First-principles data

* Y4Ga3Si [Cm]: HSE06 density of states within about 0.4 eV of the Fermi energy 0.544 states/eV per atom, G_H 56.79 GPa, Hill-averaged Young's modulus 136.4 GPa, Γ-point frequency of the computational cell's topmost phonon branch 289.9 cm^-1, mixing enthalpy with respect to Cmcm YGa and Cmcm YSi -9.375 meV per atom, ν_VRH 0.201
* Fe3O4 [Fd-3m]: LDA (remark: doubtful: the run may have ended in a false, metastable or unconverged electronic or spin state) density of states within about 0.4 eV of the Fermi energy 0.935 states/eV per atom, spin polarization near E_F -84.53 %, largest local magnetic moment (spin contribution) 3.255 Bohr magnetons; vs experiment: ordered moment 3.82 μB (single crystal, for Fe, 298 K, A (tetrahedral) site, 1.2% Ti, room temperature uncertain)
* Cd2 Cu1 O6 Zn3 [R3, rhombohedral]: r²SCAN density of states within about 0.4 eV of the Fermi energy 0.232 states/eV per atom, spin polarization near E_F -96.15 %, largest local magnetic moment (spin contribution) 0.627 Bohr magnetons
* ordered Ta0.5Nb0.5W [Immm, orthorhombic]: r²SCAN density of states within about 0.4 eV of the Fermi energy 0.737 states/eV per atom, Γ-point frequency of the computational cell's topmost phonon branch 255.9 cm^-1